1. first intermediate in the aqueous cleavage of the Si-N bond of Si(OSiH3)2(NH2)-NHSiH3 (a cluster model of silicon oxynitride) by HO2⁻ (keeping its O-O bond), 3 further explicit waters, etchant at 1 mol/L, associative path; at this point: adduct: ωB97M-V/SMD//B3LYP-D4 Si-N Wiberg bond order (bond to the leaving group) 0.75, intrinsic atomic orbital charge on the central Si 1.75 e, intrinsic atomic orbital charge on the leaving N -1.17 e
2. second intermediate in the aqueous cleavage of the Si-N bond of Si(CH2SiH3)(OH)2-NHSiH3 (a cluster model of SiCN) by F⁻ with NH4⁺, 3 further explicit waters, etchant at 1 mol/L, its parts already together, associative path; at this point: adduct: ωB97M-V/SMD//B3LYP-D4 Si-N Wiberg bond order (bond to the leaving group) 0.35, intrinsic atomic orbital charge on the central Si 1.78 e, intrinsic atomic orbital charge on the leaving N -0.94 e, Si-F Wiberg bond order (new bond) 0.48
3. first transition state in the aqueous cleavage of the Si-N bond of Si(NHSiH3)(NH2)2-NHSiH3 (a cluster model of silicon nitride) by F⁻ with NH4⁺, 3 further explicit waters, etchant at 1 mol/L, its parts already together, associative path; at this point: Si-F forms: ωB97M-V/SMD//B3LYP-D4 Si-N Wiberg bond order (bond to the leaving group) 0.75, intrinsic atomic orbital charge on the central Si 1.72 e, intrinsic atomic orbital charge on the leaving N -1.18 e, Si-F Wiberg bond order (forming bond) 0.20
4. third transition state in the aqueous cleavage of the Si-N bond of Si(NHSiH3)2(NH2)-NHSiH3 (a cluster model of silicon nitride) by HO2⁻ (keeping its O-O bond), 3 further explicit waters, etchant at 1 mol/L, associative path; at this point: Si-N breaks: ωB97M-V/SMD//B3LYP-D4 Si-N Wiberg bond order (bond to the leaving group) 0.23, intrinsic atomic orbital charge on the central Si 1.71 e, intrinsic atomic orbital charge on the leaving N -0.99 e
5. first intermediate of aqueous Si-N bond scission by acid hydrolysis with H3O⁺ in Si(NH2)3-NH2, a cluster representing silicon nitride, 2 further explicit waters, etchant at 1 mol/L, associative path; at this point: adduct: ωB97M-V/SMD//B3LYP-D4 Si-N Wiberg bond order (bond to the leaving group) 0.81, intrinsic atomic orbital charge on the central Si 1.72 e, intrinsic atomic orbital charge on the leaving N -1.05 e, Si-O Wiberg bond order (new bond) 0.38
6. IM2 in H2O-driven scission of the Si–N bond of the silicon nitride model cluster SiF3–NHSi(NH2)3 in water, 3 further explicit waters, in pure water, associative path; at this point: adduct: ωB97M-V/SMD//B3LYP-D4 Si-N Wiberg bond order (bond to the leaving group) 0.74, intrinsic atomic orbital charge on the central Si 1.95 e, intrinsic atomic orbital charge on the leaving N -1.20 e, Si-O Wiberg bond order (new bond) 0.68
7. second transition state for H3PO4-assisted hydrolysis of the Si–N bond in the SiCN cluster model Si(NH2)3-NHSi(CH3)3 in aqueous solution, 3 further explicit waters, etchant at 1 mol/L, associative path; at this point: 2 H transfers: ωB97M-V/SMD//B3LYP-D4 Si-N Wiberg bond order (bond to the leaving group) 0.64
8. the first transition state in the aqueous cleavage of the Si-N bond of Si(OSiH3)2(NH2)-NHSiH3 (a cluster model of silicon oxynitride) by two HF, 3 further explicit waters, etchant at 1 mol/L, its parts already together, associative path; at this point: Si-F forms and H transfer: ωB97M-V/SMD//B3LYP-D4 Si-N Wiberg bond order (bond to the leaving group) 0.83, intrinsic atomic orbital charge on the central Si 1.85 e, intrinsic atomic orbital charge on the leaving N -1.18 e, Si-F Wiberg bond order (forming bond) 0.18